First-principles data

compound	system	theory	remark	result
HCOOH(ads) on Ir(111) with an initial acetylacetonate coverage of 3.1 per nm²	1.61 nm² cell, acac: acetylacetonate	optB88-vdW//rev-vdW-DF2	the same calculation in rev-vdW-DF2 missed its lab check on clean surfaces; the layer rearranges into a lower form than its reference; the layer has a lower arrangement that the search missed; the search may have missed a lower arrangement of the layer	adsorption energy (negative if bound) -0.74 eV
polar orthorhombic (Pca21) Hf0.5Zr0.5O2 with Sc on 12.5% of the cation sites and compensating vacancies on 3.12% of the O sites	clamped to the polar phase's (001) plane at +2% biaxial strain, in its own lowest orientation, one quasi-random Hf14Zr14Sc4O62 cell	DFT (PBEsol)	not checked against measurements	energy relative to the polar Pca21 film -13.4 meV per formula unit
bare β-Si3N4(0001)	N atom (in C8H19N2Si; bonded to C and Si, and to Si of the surface; N-C 1.53 Å, N-Si 1.84 Å, N-surface Si 1.77 Å) of reacted SiH2(NHtBu)2 (split into C8H19N2Si (on N and Si), H (on Si) and 2 × H (on N)), coverage 0.67 per nm²	r²SCAN ΔSCF on r²SCAN+rVV10 geometries	its lab check passed, but had no case like this; the surface is metastable, as it has a lower form; other products may be lower	core-level N 1s binding energy (from the vacuum level of the adsorbate-free surface, calibrated to one measured line) 403.30 eV; core-level N 1s binding-energy shift (relative to the substrate's own line) 0.66 eV; initial-state part of the N 1s shift (relative to the substrate's own line) 0.77 eV; final-state (screening) part of the N 1s shift (relative to the substrate's own line) -0.11 eV
F out-diffusion at Al-terminated Al<sub>3</sub>Ti(110)	4 F* per cell, areal density 5.7 nm⁻², weakest-binding F emerging from its minimum-energy site ≤ 2.15 Å deep to its minimum-energy surface site, other F* staying adsorbed	r²SCAN+rVV10 on rescaled rev-vdW-DF2 geometries	not checked against measurements; a lower route may have been missed	overall barrier (without zero-point energy) 1.23 eV